Formula; Symmetry; Functional; Lattice constant a [Å]; observed
NdN; Fm-3m; vdW-DF3-opt2; 5.132; a = 5.14 Å (NaCl type)